First-principles data

Crystal, Space group, Case, Method, Remark, Result, experiment
SrAg3Ga, I4mm, -, DFT (r2SCAN), -, formation energy per atom -0.2 eV atom⁻¹, -
Be₁₂W intermetallic, I4/mmm, "neutral tungsten monovacancy (V_{W}), simulation box of 52 atoms", hybrid DFT (HSE06), -, electronic density of states near the Fermi level (within about 0.4 eV) 0.131 states/eV per atom, -
CoNi₃Ge₂Si₂, Amm2, "platinum dopant on a cobalt site (Pt_{Co}), site fraction 1/4", DFT (r2SCAN), -, unit cell dimension a 3.266 Å; lattice constant b 6.335 Å; unit-cell parameter c 9.486 Å; avg. dopant–NN distance (6 neighbors) 2.505 Å; per-atom volume change ΔV/V0 2.028 %, -
MoAl, P4/nmm, -, SOGGA, -, formation energy per atom -0.2 eV atom⁻¹, -
Sc₄GaAl₂N₇ (scandium gallium aluminum nitride), Cm, "titanium dopant on a scandium site (Ti_{Sc}) (site 3 of 4), site fraction 1/12", DFT (r2SCAN), -, substitution energy 0.7 eV, -
BeO, Pm-3n, "N substituting for O, 1 in 24", GW (G0W0@r²SCAN), doubtful, calculated largest spacing between adjacent energy levels near the Fermi level 3.887 eV, undoped BeO (adamantine): band gap 10.5 eV (300 K)
SrLa₅In₄ intermetallic, P4/mmm, "gallium dopant on an indium site (Ga_{In}) (site 2 of 2), site fraction 1/16", DFT (r2SCAN), -, electronic density of states near the Fermi level (within about 0.4 eV) 0.936 states/eV per atom, -
PuSb₂ (plutonium antimonide), Cmce, "(110) surface plane, 6.5 Å thin film", optPBE-vdW, doubtful: it includes the strain energy of another functional's geometry, γ_surf 0.7 J m-2, -
Cu2ZnGeTe4, I-4, "Zr substituting for Cu (site 2 of 2), 1 in 8", hybrid DFT (HSE06), -, calculated gap between the highest occupied and lowest unoccupied levels 0.000 eV, -
Hf₂Nb₂CN₂, Imm2, -, vdW-DF3-opt1, doubtful: it includes the strain energy of another functional's geometry, formation energy per atom -1.3 eV atom⁻¹, -
Sr₂Au₄CuSi₃ (strontium gold copper silicide), P-4m2, -, DFT-PBEsol, -, electronic density of states near the Fermi level (within about 0.4 eV) 0.354 states/eV per atom, -
VRh, P4/mmm, "(110) surface, 9.5 Å film", hybrid DFT (HSE06), -, calculated bandgap energy 0.0 eV, -
A15 Mo3Si, Pm-3n, "Sr substituting for Mo, 1 in 24", hybrid DFT (HSE06), -, substitution energy 5.6 eV, -
Cu₂HgSiS₃Te, Cm, "gallium dopant on a silicon site (Ga_{Si}), site fraction 1/4", DFT (r2SCAN), -, substitution energy -0.2 eV, -
Ti2Ni2Sn, P42/mnm, "(100) surface, 6.7 Å film", GAM, doubtful: it includes the strain energy of another functional's geometry, γ_surf 2.2 J m-2, -
Sr3PtAl3Sn2, P-62m, -, TPSS, doubtful: it includes the strain energy of another functional's geometry, formation energy per atom -0.5 eV atom⁻¹, -
Nb₄Cu₃ intermetallic, Cmmm, "molybdenum dopant on a niobium site (Mo_{Nb}) (15-fold site), site fraction 1/16", hybrid DFT (HSE06), -, electronic density of states near the Fermi level (within about 0.4 eV) 0.678 states/eV per atom, -
YScPd₄Sn₂ intermetallic, R-3m, -, DFT-PBEsol, -, stiffness matrix element C33 135.6 GPa; stiffness matrix element C44 31.52 GPa; Poisson's ratio (Voigt–Reuss–Hill average) 0.380; longitudinal sound velocity vl (polycrystalline) 4.260 km s⁻¹; shear sound speed (polycrystalline) 1.875 km s⁻¹; Debye temperature derived from elastic moduli 240.5 K, -
BaCuO₂ (barium copper oxide), P3₁21, "neutral native oxygen interstitial (Oᵢ), 36-atom simulation cell, with respect to the elemental phases", DFT (r2SCAN), -, defect formation energy -1.7 eV, -
beta-TeO₃, -, "tin dopant on a tellurium site (Sn_{Te}), site fraction 1/8", DFT (r2SCAN), -, total spin magnetic moment of the cell 2 μ_B; highest spin magnetic moment among all atomic sites 0.194 μ_B, -
Ag₂CrO₂ (silver chromium oxide), P-3m1, "(10-10) surface plane, 7.6 Å thin film", DFT-PBEsol, -, γ_surf 1.2 J m-2, -
H3OBr, R3m, "sheet, 1 layer", rVV10, doubtful, EA 2.7 eV, -
HfZr₃VN₅ (hafnium zirconium vanadium nitride), I4mm, "(110) surface plane, 4.5 Å thin film", DFT (r2SCAN), not the ground state, net magnetization 0.2 μB per atom, -
TiPtAu intermetallic, P4/nmm, "(001) surface plane, 8.5 Å thin film", PET-OMat-S (machine-learned potential), -, γ_surf 1.5 J m-2, -
La₂Pt₃GaSi₄ (lanthanum platinum gallium silicide), P-4m2, "neutral silicon monovacancy (V_{Si}) (site 2 of 3), 30-atom simulation cell, with respect to the elemental phases", BEEF-vdW, doubtful: it includes the strain energy of another functional's geometry, defect formation energy 1.4 eV, -
Fe₂CoPt₃ intermetallic, Cmmm, "(010) surface plane, 17.0 Å thin film", DFT-PBEsol, -, calculated bandgap energy 0.0 eV, -
anti-Ruddlesden-Popper Na₄OI₂, -, "(100) surface plane, 6.9 Å thin film", HISS, doubtful: it includes the strain energy of another functional's geometry, γ_surf 0.3 J m-2, -
NaFeO₂ (sodium iron oxide), Pc, -, hybrid DFT (HSE06), -, calculated largest spacing between adjacent energy levels near the Fermi level 4.640 eV; calculated gap between the highest occupied and lowest unoccupied levels 4.640 eV; highest spin magnetic moment among all atomic sites 3.885 μ_B, "NaFeO2 (β, Pna21): ordered moment 4.2 μB (for Fe, 290 K)"
MgZnO₂ (magnesium zinc oxide), C222, "neutral magnesium monovacancy (V_{Mg}) (site 2 of 2), 24-atom simulation cell, with respect to the elemental phases", DFT (LDA), doubtful: it includes the strain energy of another functional's geometry, defect formation energy 8.3 eV, -
Sc2C, P-3m1, "Ir substituting for Sc, 1 in 18", DFT (r2SCAN), -, substitution energy 0.6 eV, -
CoTeS, -, "B substituting for S in a sheet, 1 in 12", DFT-PBEsol, doubtful, E_vac − EF 4.3 eV, -
ScHfP2, I41/amd, -, HISS, -, calculated bandgap energy 0.0 eV, -